DFT results

## clean Ag(111), etch step HF(g) → F (on 1 Ag) + H (on 3 Ag) (HF breaking its H-F bond), periodic surface cell, 1.15 nm² in area
rev-vdW-DF2//r2SCAN+rVV10 results
remark: not checked against measurements
energy of adsorption before the reaction step (negative if bound): -0.13 eV
reaction energy referenced to the separated reactants: 0.67 eV

## SiCl₂ on Si/Ti-terminated Ti₅Si₃(0001)
r2SCAN+rVV10//rev-vdW-DF2 results
remark: the same calculation in rev-vdW-DF2 missed its lab check on binding energies; run without spin, with rev-vdW-DF2's change with spin added; the program warned about an electronic state; some starts fell apart, so it may be short-lived
harmonic Gibbs free energy of adsorption at 10 Pa and 200 °C: -2.53 eV
harmonic Gibbs free energy of adsorption at 10 Pa and 300 °C: -2.26 eV
harmonic Gibbs free energy of adsorption at 10 Pa and 400 °C: -2.00 eV

## dimerized Si(100) (2×1) with a single F chemisorbed on every dimer atom, one impact of a neutral 15 eV Ar atom, incident along the normal, aimed at a point 0.1 Å from the highest Si atom, on a line that passes 0.59 Å from F 1.5 Å above the top and 0.10 Å from Si at the top, slab at 0 K, at the moment of the greatest force on the projectile
r2SCAN+rVV10 on r2SCAN geometries results
remark: not checked against measurements; one trajectory, not a mean
potential energy U, with U = 0 for the slab at rest and the projectile infinitely far away: 5.11 eV

## atomic Cl adsorbed on AlN(10-10), with one F on each top Al and one H on each top N, θ = 1.08 nm⁻²
r2SCAN+rVV10 results
remark: not checked against measurements
adsorbate binding energy E_b (more negative = stronger binding): -0.35 eV
E_ads (vs. ½ Cl₂): 0.96 eV

## amorphous In-Ga-Zn oxide (In:Ga:Zn = 1:4:1), O atom (bonded to 1 In and 3 Ga; to 1 In and 2 Ga without the defect; 2.70 Å from the defect) at an O vacancy (charge +2; the missing O was bonded to 1 In and 2 Ga; nearest metals Ga at 2.1 Å, Ga at 2.3 Å, Ga at 2.5 Å, In at 2.9 Å and Ga at 2.9 Å)
r2SCAN results
remark: such values missed their lab check; a learned potential made the glass
¹⁷O NMR quadrupolar coupling parameter C_Q: 4.52 MHz
quadrupolar asymmetry parameter η_Q: 0.63

## α-AlF₃(011̄2) with an added AlF₃ monomer, ligand transfer F* + SiBr4 → Br* + SiFBr3, which hands Br to the added Al atom (originally bonded to 5 F), periodic surface cell, 1.92 nm² in area
transition-state theory on r2SCAN+rVV10 results
remark: this method missed its lab check on barriers; a higher saddle may lie on the way; a lower path may exist; the barrier may be largely the molecule's release from another site
common logarithm of the reaction frequency per free site in s⁻¹ at 150 °C, gas supplied at 1 Torr: -8.3
common logarithm of the reaction frequency per free site in s⁻¹ at 250 °C, gas supplied at 1 Torr: -6.5
common logarithm of the reaction frequency per free site in s⁻¹ at 350 °C, gas supplied at 1 Torr: -5.3
log10 of the rate coefficient in s⁻¹ for crossing the activation barrier from the adsorbed state, 150 °C: -4.2
log10 of the rate coefficient in s⁻¹ for crossing the activation barrier from the adsorbed state, 250 °C: -0.9
log10 of the rate coefficient in s⁻¹ for crossing the activation barrier from the adsorbed state, 350 °C: 1.3

## gaseous Rh(PF3), name: (trifluorophosphine)rhodium
binary-encounter-Bethe (BEB) theory on Hartree-Fock orbitals with an ωB97M-V threshold results
remark: not checked against measurements; Hartree-Fock's electronic state may differ from DFT's
10 eV total electron ionisation (EI) cross-section: 0.209 Å²
12 eV total electron ionisation (EI) cross-section: 0.744 Å²
15 eV total electron ionisation (EI) cross-section: 1.78 Å²
20 eV total electron ionisation (EI) cross-section: 3.47 Å²
30 eV total electron ionisation (EI) cross-section: 6.58 Å²
50 eV total electron ionisation (EI) cross-section: 9.58 Å²

## ALD surface step TiCl₂* + H* → TiCl* + HCl* on the Al-terminated γ-TiAl(110) slab
harmonic transition-state theory on optB88-vdW//rev-vdW-DF2 results
remark: the same calculation in rev-vdW-DF2 missed its lab check on barriers
log10 k_fwd (s⁻¹ per site, unit coverages) at 200 °C: -12.4
log10 k_fwd (s⁻¹ per site, unit coverages) at 300 °C: -7.7
log10 k_fwd (s⁻¹ per site, unit coverages) at 400 °C: -4.4
lg(k_rev/s⁻¹) at 300 °C, site-normalised, unit coverages: 12.1

## dissociative attachment of a free electron to AlBrI (gas phase, products AlI⁻ and Br)
CCSD(T)//ωB97X-D3(BJ) results
remark: not checked against measurements
thermochemical threshold E_th(0 K): 1.87 eV

## tetragonal (P42/nmc) Hf0.5Zr0.5O2 with Sr on 3.12% of the cation sites and compensating vacancies on 1.56% of the O sites, clamped to the polar phase's (111) plane at -1% biaxial strain, in its own lowest orientation, one quasi-random Zr16Hf15SrO63 cell
PBEsol results
remark: the same calculation in r2SCAN+rVV10 missed its lab check; the tetragonal cell is distorted, and is tetragonal only on average
mean static relative permittivity at constant strain: 33.1
static ε_zz at fixed strain, z along the film normal and the fourfold axis at about 55° to z: 31.0
smallest principal static relative permittivity, strain-clamped: 25.0
intermediate principal value of the clamped static dielectric tensor: 32.8
largest eigenvalue of the static dielectric tensor at fixed strain: 41.3

## Co adatom on a freestanding h-BN monolayer
dielectric-dependent range-separated hybrid r2SCAN results
lowest-energy charge state for a mid-gap Fermi level: 0.00 e
stable charge state, max.: 1 e
most negative stable charge state: -1 e

## amorphous In-Ga mixed oxide with a molar In-to-Ga ratio of 1:2, O atom (of a hydroxyl; neighbours Ga at 1.95 Å (which has 5 O), In at 2.29 Å (5 O); H at 0.972 Å; 0.97 Å from the defect) at interstitial H (charge -1; as a hydroxyl; nearest metals Ga at 2.4 Å, In at 2.5 Å, In at 2.8 Å, Ga at 2.9 Å and Ga at 3.0 Å)
LAK ΔSCF on r2SCAN geometries results
remark: a learned potential made the glass; it may ionize in a larger cell; metals trap two of the electrons, and in HSE06 such forms are almost never as stable as charge +1; without the cell's charged background, about 0.2 eV higher per unit of positive charge
ΔBE(O 1s) relative to the O mean in the defect-free film: 1.28 eV

## Ir2Si-terminated MnP-type IrSi(101) / 7.3 Cl atoms per nm² / Ir2Si-terminated MnP-type IrSi(101) junction, stack order from bottom to top, close-packed directions parallel, twin-related electrodes
RPBE results
remark: the same calculation in r2SCAN missed its lab check; an idealized interface; the parted faces rebuild
interface-stack work of separation, weakest plane: 0.16 J/m^2

## aqueous cleavage of the In-O bond of In(OH)2(H2O)-OSn(OH)3 (a cluster model of an oxide of In, Ga, Zn or Sn, such as IGZO or ITO) by F⁻, 3 additional explicit water molecules, 1 M etchant, pathway in which the metal first binds the incoming group
r2SCAN-D4/SMD//B3LYP-D4 results
remark: this method missed its lab check; the change with temperature is unreliable; the metal has fewer neighbors than in many solids, so may react far more easily than its film; the metal may hold too few waters; ωB97M-V's barriers on metals are below measured ones; forms with a further bridge, which can be much lower, were left out
log10 of the per-bond transition state theory rate in s⁻¹ at 80 °C in 1 M etchant: 7.9

## the gas-phase dissociation SH(OEt) → SH + OEt
CCSD(T)//ωB97X-D3(BJ) results
remark: not checked against measurements; a structure keeps a stray imaginary mode
bond dissociation energy at 0 K: 2.55 eV

## amorphous oxide with a metal composition of In:Ga:Zn = 3:1:2, Zn atom (bonded to 4 O; 4.00 Å from the defect) at an O vacancy holding one H (charge +1; as H on metal; the missing O was bonded to 1 In, 1 Ga and 2 Zn; nearest metals Zn at 2.0 Å, Zn at 2.0 Å, In at 2.5 Å, Ga at 2.9 Å and Ga at 3.2 Å)
r2SCAN results
remark: not checked against measurements; a learned potential made the glass; without the cell's charged background, about 0.2 eV higher per unit of positive charge; with the core hole its sign may differ
Zn 1s binding energy shift in the initial-state approximation, relative to the Zn mean in the pristine film: -0.13 eV
initial-state contribution to the Zn 1s binding energy shift, referenced to the same atom with no defect present: 0.07 eV